First-principles data

According to r²SCAN, Ta substituting for Ti at the coincidence interface of C54 TiSi2(001) with Si-terminated 3C-SiC(111) (substituting on the most compressed Ti site, one solute atom per 0.59 nm², matched at 3:7 surface cells, rotated by 10.7°, SiC strained by 1.6% and 1%, with a the shortest axis and c the longest) (remark: not checked against measurements; an idealized interface, with no sites tried inside the SiC) has a ΔE_seg from a substitutional site in bulk TiSi₂ (negative = attractive) of 0.24 eV.
According to r²SCAN, substitutional Sb_Si at the coincidence-site interface of C54-structure TiSi₂(001) with bcc-Ta(110) (one impurity atom per 1.18 nm², supercell of 6:15 surface unit cells, 10.7° in-plane rotation, 1.6% and 0.2% strain applied to tantalum, indexed with a < b < c) (remark: not checked against measurements; an idealized interface, with no sites tried inside the Ta) has an E_seg at the most stable segregation site, relative to a substitutional site in bulk TiSi₂ (negative if bound) of -0.71 eV.